Computed values

Calculations on *Ti(NH₃)F → *Ti(NH₂)F + *H on the N/Ti-terminated TiN(100) facet with harmonic transition-state theory on r2SCAN+rVV10//rev-vdW-DF2 (remark: the same calculation in rev-vdW-DF2 missed its lab check on barriers) yield a log10 k_fwd (s⁻¹) at 200 °C of 9.3, a log10 k_fwd (s⁻¹) at 300 °C of 9.7, a log10 k_fwd (s⁻¹) at 400 °C of 10.1 and a log10(k_rev/s⁻¹) at 300 °C, per site at unit coverages of -0.5. With harmonic transition-state theory on r2SCAN+rVV10//rev-vdW-DF2, we obtain for the surface reaction Si₂H₆* → SiH₃SiH₂* + H* over Ir(111) in the presence of 3.1 adsorbed acac groups per nm² (1.61 nm² cell, acac: acetylacetonate) (remark: the same calculation in rev-vdW-DF2 missed its lab check on clean surfaces' barriers; it may split as it lands; the layer has a lower arrangement that the search missed; the barrier may be too high, as the path starts above the reactants' lowest state; the layer rearranges into a higher form than its reference, and a lower one may exist; the search may have missed a lower arrangement of the layer; the saddle is mainly another motion than the bond's breaking) a log10 k_fwd (s⁻¹) at 200 °C of 6.9, a log10 k_fwd (s⁻¹) at 300 °C of 7.6 and a log10 k_fwd (s⁻¹) at 400 °C of 8.1. With harmonic transition-state theory on rev-vdW-DF2, we obtain for the decomposition of surface-bound CH₃C(C)NH₂ to surface-bound CH₃C(C)NH and hydrogen adatom on Rh(111) (remark: this method missed its lab check on barriers) a log10 k_fwd (s⁻¹) at 200 °C of 4.9, a log10 k_fwd (s⁻¹) at 300 °C of 6.4, a log10 k_fwd (s⁻¹) at 400 °C of 7.6 and a log10(k_rev/s⁻¹) at 300 °C, per site at unit coverages of 6.1. Calculations on the reaction SiH3OC(CH3)(CHC(CH3)(O))* → SiH2OC(CH3)(CHC(CH3)(O))* + H* on Co/Si-terminated CoSi(100) with harmonic transition-state theory on optB88-vdW//rev-vdW-DF2 (remark: the same calculation in rev-vdW-DF2 missed its lab check on barriers; a lower, chelated state may have been missed; it probably has a faster way to split) yield a log10 k_fwd (s⁻¹) at 200 °C of 11.0, a log10 k_fwd (s⁻¹) at 300 °C of 11.3 and a log10 k_fwd (s⁻¹) at 400 °C of 11.6. Calculations on the elementary step CNH₂* → NH₂* + C* on the Si-terminated (111) surface of C54-TiSi₂ with harmonic transition-state theory on rev-vdW-DF2 (remark: this method missed its lab check on barriers) yield a log10 k_fwd (s⁻¹) at 200 °C of 7.9, a log10 k_fwd (s⁻¹) at 300 °C of 8.8 and a log10 k_fwd (s⁻¹) at 400 °C of 9.5. Calculations on the reaction MoH2(EtCp)* → MoH(EtCp)* + H* on Mo(110) with harmonic transition-state theory on r2SCAN+rVV10//rev-vdW-DF2 (remark: the same calculation in rev-vdW-DF2 missed its lab check on barriers) yield a log10 k_fwd (s⁻¹) at 200 °C of 10.0, a log10 k_fwd (s⁻¹) at 300 °C of 10.5, a log10 k_fwd (s⁻¹) at 400 °C of 11.0 and a log10(k_rev/s⁻¹) at 300 °C, per site at unit coverages of 9.0. With harmonic transition-state theory on optB88-vdW//rev-vdW-DF2, we obtain for the reaction SiH2I2* → SiH2I* + I* on Si-terminated tetragonal MoSi2(112) precovered with 16.9 Si per nm² (1.24 nm² cell) (remark: the same calculation in rev-vdW-DF2 missed its lab check on clean surfaces' barriers; the surface itself rearranges; the layer rearranges into a lower form than its reference; the layer has a lower arrangement that the search missed; counts from the reactant's rearranged layer) a log10 k_fwd (s⁻¹) at 200 °C of 9.9, a log10 k_fwd (s⁻¹) at 300 °C of 10.3, a log10 k_fwd (s⁻¹) at 400 °C of 10.6 and a log10(k_rev/s⁻¹) at 300 °C, per site at unit coverages of -2.1. With harmonic transition-state theory on optB88-vdW//rev-vdW-DF2, we obtain for scission of chemisorbed SiHF₂ into adsorbed SiHF and adsorbed F on CsCl-type RuSi(110) with Ru/Si termination (remark: the same calculation in rev-vdW-DF2 missed its lab check on barriers) a log10 k_fwd (s⁻¹) at 200 °C of 1.4, a log10 k_fwd (s⁻¹) at 300 °C of 3.5, a log10 k_fwd (s⁻¹) at 400 °C of 4.9 and a log10(k_rev/s⁻¹) at 300 °C, per site at unit coverages of 10.0. With harmonic transition-state theory on optB88-vdW//rev-vdW-DF2, we obtain for the decomposition of surface-bound CH₂CN to surface-bound CHCN and hydrogen adatom on Co(0001) (remark: the same calculation in rev-vdW-DF2 missed its lab check on barriers) a log10 k_fwd (s⁻¹) at 200 °C of 4.6, a log10 k_fwd (s⁻¹) at 300 °C of 6.1, a log10 k_fwd (s⁻¹) at 400 °C of 7.1 and a log10(k_rev/s⁻¹) at 300 °C, per site at unit coverages of 7.1. With harmonic transition-state theory on RPBE//rev-vdW-DF2, we obtain for the reaction CH2OH* → HCHO* + H* on Al-terminated Al3Ti(110) a log10 k_fwd (s⁻¹) at 200 °C of 5.0, a log10 k_fwd (s⁻¹) at 300 °C of 6.3, a log10 k_fwd (s⁻¹) at 400 °C of 7.3 and a log10(k_rev/s⁻¹) at 300 °C, per site at unit coverages of 5.9. Calculations on the reaction Ni(Me-amd)2* → Ni(CH3NC(CH3)NCH2)(Me-amd)* + H* on Ni/Si-terminated NiSi(111) (Me-amd: N,N'-dimethylacetamidinate) with harmonic transition-state theory on RPBE//rev-vdW-DF2 yield a log10 k_fwd (s⁻¹) at 200 °C of -1.2, a log10 k_fwd (s⁻¹) at 300 °C of 1.2, a log10 k_fwd (s⁻¹) at 400 °C of 2.9, a log10(k_rev/s⁻¹) at 300 °C, per site at unit coverages of -9.5 and a log10 of the reactive sticking coefficient at 300 °C of -1.4. Calculations on the transfer of one hydrogen atom from adsorbed MoO(NH₃)(OH) to the Mo/N-terminated β-Mo₂N(001) surface to leave adsorbed MoO(NH₂)(OH) with harmonic transition-state theory on optB88-vdW//rev-vdW-DF2 (remark: the same calculation in rev-vdW-DF2 missed its lab check on barriers; the barrier may be too low, as DFT didn't follow the whole path) yield a log10 k_fwd (s⁻¹) at 200 °C of 1.9, a log10 k_fwd (s⁻¹) at 300 °C of 3.7, a log10 k_fwd (s⁻¹) at 400 °C of 5.0 and a log10(k_rev/s⁻¹) at 300 °C, per site at unit coverages of 0.8. With harmonic transition-state theory on RPBE//rev-vdW-DF2, we obtain for CH₂NH* dissociation into CH₂* and NH* on the Al/Sc-terminated Al₃Sc(111) surface a log10 k_fwd (s⁻¹) at 200 °C of 2.6, a log10 k_fwd (s⁻¹) at 300 °C of 4.5, a log10 k_fwd (s⁻¹) at 400 °C of 5.9, a log10(k_rev/s⁻¹) at 300 °C, per site at unit coverages of -4.9 and a log10 of the reactive sticking coefficient at 300 °C of -2.0. Calculations on the reaction MeCpH* → (MeCp)* + H* on Ru(0001) (MeCpH: 1-methylcyclopentadiene) with harmonic transition-state theory on rev-vdW-DF2 (remark: this method missed its lab check on barriers) yield a log10 k_fwd (s⁻¹) at 200 °C of 11.8, a log10 k_fwd (s⁻¹) at 300 °C of 12.1, a log10 k_fwd (s⁻¹) at 400 °C of 12.3, a log10(k_rev/s⁻¹) at 300 °C, per site at unit coverages of 4.6 and a log10 of the reactive sticking coefficient at 300 °C of 0.0. With harmonic transition-state theory on RPBE//rev-vdW-DF2, we obtain for *CCCHCC → *CCCCC + *H on the Al/Co-terminated CoAl(110) facet a log10 k_fwd (s⁻¹) at 200 °C of -3.9, a log10 k_fwd (s⁻¹) at 300 °C of -0.9, a log10 k_fwd (s⁻¹) at 400 °C of 1.2 and a log10(k_rev/s⁻¹) at 300 °C, per site at unit coverages of 5.3. With harmonic transition-state theory on RPBE//rev-vdW-DF2, we obtain for the dissociation of SiI₃OC(CH₃)(CHC(CH₃)(O))* into SiI₂OC(CH₃)(CHC(CH₃)(O))* and I* on Si-terminated RhSi(011) (MnP structure, b < a < c setting) (remark: a lower, chelated state may have been missed) a log10 k_fwd (s⁻¹) at 200 °C of 9.9, a log10 k_fwd (s⁻¹) at 300 °C of 10.5 and a log10 k_fwd (s⁻¹) at 400 °C of 10.9. Calculations on the reaction Pt(CH3)3(Cp)* → Pt(CH2)(CH3)2(Cp)* + H* on Si-terminated PtSi(011) (axes b < a < c) with harmonic transition-state theory on rev-vdW-DF2 (remark: this method missed its lab check on barriers) yield a log10 k_fwd (s⁻¹) at 200 °C of 1.1, a log10 k_fwd (s⁻¹) at 300 °C of 3.0, a log10 k_fwd (s⁻¹) at 400 °C of 4.3, a log10(k_rev/s⁻¹) at 300 °C, per site at unit coverages of -15.4 and a log10 of the reactive sticking coefficient at 300 °C of -8.1. With harmonic transition-state theory on RPBE//rev-vdW-DF2, we obtain for the reaction SiH3OC(CH3)(CHC(CH3)(O))* → SiH2OC(CH3)(CHC(CH3)(O))* + H* on Sc/Si-terminated ScSi(010) (axes c < a < b) (remark: the program warned about an electronic state; a lower, chelated state may have been missed; it probably has a faster way to split) a log10 k_fwd (s⁻¹) at 200 °C of 8.8, a log10 k_fwd (s⁻¹) at 300 °C of 9.6 and a log10 k_fwd (s⁻¹) at 400 °C of 10.2. With harmonic transition-state theory on optB88-vdW//rev-vdW-DF2, we obtain for the elementary step chain-C6* → CCCC* + C2* on NiSi₂(111) (Si termination) (chain-C6: a chain of bare carbon atoms) (remark: the same calculation in rev-vdW-DF2 missed its lab check on barriers; the surface itself rearranges) a log10 k_fwd (s⁻¹) at 200 °C of -5.9, a log10 k_fwd (s⁻¹) at 300 °C of -2.4, a log10 k_fwd (s⁻¹) at 400 °C of 0.1 and a log10(k_rev/s⁻¹) at 300 °C, per site at unit coverages of 7.3. Calculations on the reaction CH3CH2CH3* → CH3CH2CH2* + H* on Ni(111) with harmonic transition-state theory on RPBE//rev-vdW-DF2 (remark: the reactant is unbound in this method, so this means little) yield a log10 k_fwd (s⁻¹) at 200 °C of 1.9, a log10 k_fwd (s⁻¹) at 300 °C of 3.7 and a log10 k_fwd (s⁻¹) at 400 °C of 4.9. Calculations on the reaction Rh(CH3CH(CH2)CH3)F3* → Rh(CH3CH(CH2)CH3)F2* + F* on Al/Rh-terminated RhAl(110) with harmonic transition-state theory on r2SCAN+rVV10//rev-vdW-DF2 (remark: the same calculation in rev-vdW-DF2 missed its lab check on barriers) yield a log10 k_fwd (s⁻¹) at 200 °C of 8.8, a log10 k_fwd (s⁻¹) at 300 °C of 9.7, a log10 k_fwd (s⁻¹) at 400 °C of 10.2 and a log10(k_rev/s⁻¹) at 300 °C, per site at unit coverages of 8.3. With harmonic transition-state theory on r2SCAN+rVV10//rev-vdW-DF2, we obtain for the reaction Ti(CH3)* + H* → Ti* + CH4* on Si-terminated TiSi(210) (axes b < c < a) (remark: the same calculation in rev-vdW-DF2 missed its lab check on barriers; the saddle is only one stage's, and another may be higher; DFT didn't follow the whole path) a log10(kf/s⁻¹) at 200 °C, per site at unit coverages of 6.5, a log10(kf/s⁻¹) at 300 °C, per site at unit coverages of 7.8, a log10(kf/s⁻¹) at 400 °C, per site at unit coverages of 8.6 and a log10(k_rev/s⁻¹) at 300 °C, per site at unit coverages of 9.7. With harmonic transition-state theory on rev-vdW-DF2, we obtain for (CH₃)₃CNH(a) → (CH₃)₃CN(a) + H(a) on the Al-terminated (110) face of Al₃Ta (remark: this method missed its lab check on barriers) a log10 k_fwd (s⁻¹) at 200 °C of 2.2, a log10 k_fwd (s⁻¹) at 300 °C of 4.2, a log10 k_fwd (s⁻¹) at 400 °C of 5.6 and a log10(k_rev/s⁻¹) at 300 °C, per site at unit coverages of 5.8. With harmonic transition-state theory on rev-vdW-DF2, we obtain for the reaction Ru(Me-amd)2* → Ru(CH3NC(CH3)NCH2)(Me-amd)* + H* on Al-terminated RuAl(100) (Me-amd: N,N'-dimethylacetamidinate) (remark: this method missed its lab check on barriers; the barrier may be too low, as DFT didn't follow the whole path) a log10 k_fwd (s⁻¹) at 200 °C of -2.0, a log10 k_fwd (s⁻¹) at 300 °C of 0.5, a log10 k_fwd (s⁻¹) at 400 °C of 2.2 and a log10(k_rev/s⁻¹) at 300 °C, per site at unit coverages of -1.4.